DFT results

Q: What does r2SCAN molecular dynamics give for one impact of a neutral 25 eV Ar atom on bare Si(100) p(2x2) slab with tilted dimers (angle of incidence 30° (normal = 0°), 0.69 Å from Si at the top and 1.27 Å from Si 1.4 Å below the top, 0 K, depth below the topmost host atom, negative for positions above it) (remark: one trajectory, not a mean)?
A: The projectile kinetic energy E_k at time 1.2 fs is 25.01 eV, the projectile kinetic energy E_k at time 7.1 fs is 24.84 eV, the projectile kinetic energy E_k at time 13.1 fs is 23.93 eV, the projectile kinetic energy E_k at time 19.2 fs is 20.97 eV, the projectile kinetic energy E_k at time 26.3 fs is 11.09 eV and the projectile kinetic energy E_k at time 37.7 fs is 5.10 eV.

Task: estimate the r2SCAN molecular dynamics result for one impact of a neutral 25 eV Cl atom on pristine TiN(100) (perpendicular incidence, aimed at a spot 0.1 Å from the uppermost Ti, trajectory missing an Ti at 0.2 Å depth by 0.10 Å and an N at 2.2 Å depth by 0.10 Å, substrate temperature 0 K, depths below the highest host atom, negative above it) (remark: one trajectory, not a mean).
Answer: projectile kinetic energy E_k at time 44.7 fs 4.36 eV

Task: estimate the r2SCAN molecular dynamics result for one impact of a neutral 50 eV Ar atom on amorphous SiO₂ surface with a free OH density of 1.4 nm⁻² (incident at 55° from the normal, on a line that passes 1.36 Å from O 3.6 Å below the top and 1.60 Å from O 4.2 Å below the top, slab at 0 K, depths below the host's highest atom, negative above it) (remark: the total energy wasn't well conserved; one trajectory, not a mean; a learned potential made the glass).
Answer: projectile kinetic energy E_k at time 0.8 fs 50.02 eV, projectile kinetic energy E_k at time 5 fs 49.97 eV, projectile kinetic energy E_k at time 9.2 fs 49.78 eV, projectile kinetic energy E_k at time 13.4 fs 49.57 eV, projectile kinetic energy E_k at time 17.6 fs 49.53 eV and projectile kinetic energy E_k at time 21.8 fs 49.57 eV